Calculated properties

Q: What does r2SCANh give for Sn_{Fe} in naquite (iron monosilicide) (12.5% Sn)?
A: The calculated ε(lowest unoccupied) − ε(highest occupied) is 0.000 eV, the total magnetization of the cell is 2 μB and the highest spin magnetic moment among all atomic sites is 0.571 μB.

Task: estimate the DFT (r2SCAN) result for Fe_{Ni} in CaNi4Sn2 (I4/mcm, #140) (1 in 16).
Answer: near-Fermi-level density of states (DOS, window half-width ≈ 0.4 eV) 0.651 states/eV per atom, DOS spin polarization near E_F -10.10 % and highest spin magnetic moment among all atomic sites 2.998 μB